DFT results

SrCu₂SiS₄ [I4̄2m, No. 121]
functional: r²SCAN
volume: 20 Å³/atom

VB₃ [R3̄m, No. 166]
functional: PET-MAD-S 1.6 (machine-learned potential)
elastic constant C44: 160.9 GPa
Poisson's ratio (Hill average): 0.185
longitudinal speed of sound in a polycrystal: 10.68 km/s
transverse speed of sound in a polycrystal: 6.640 km/s
elastic Debye temperature: 1101 K

CuFePb [P4/nmm, No. 129], lattice parameters set to CuFeSb values
functional: r²SCAN
net magnetic moment: 0.9 μB/atom

AlSe (aluminum monoselenide), two-dimensional crystal, in-plane ε_xx = ε_yy = -1%
functional: r²SCAN
ionization energy: 6.1 eV

CrFe₃Te₄ [P4̄3m, No. 215], (001) biaxial strain, ε = -2%
functional: r²SCAN
density of states within about 0.2 eV of the Fermi level: 0.958 states/eV per atom
spin polarisation near the Fermi level: -3.34 %
largest spin moment on one atom: 2.821 μB

BaDyO₆I [P312, No. 149]
functional: r2SCAN+SOC
net magnetic moment: 0.6 μB/atom

Mn₄Co₃Pt [P4/mmm, No. 123], lattice parameters set to Mn₄Co₃Ni values
functional: LDA
density of states within about 0.2 eV of the Fermi level: 1.133 states/eV per atom
spin polarisation near the Fermi level: 29.39 %
largest spin moment on one atom: 2.907 μB
magnetocrystalline anisotropy (positive for an easy axis): 0.216 meV/atom
magnetocrystalline anisotropy per volume (positive for an easy axis): 3.192 MJ/m³
orbital moment of the most magnetic element: 0.020 μB

Pt₂PbGa₂ [P6₃/mmc, No. 194]
functional: LDA
remark: doubtful: it includes the strain energy of another functional's geometry
formation energy: -0.5 eV/atom